First-principles data

Crystal & Symmetry & Method & Remark & Energy of mixing from ScTaO4 and YTaO4 in the Pc structure [meV/atom] \\
\hline
YScTa$_{2}$O$_{8}$ & P1 & DFT (PBEsol) & doubtful: the cell and its end members may not have kept one structure & 33.87 \\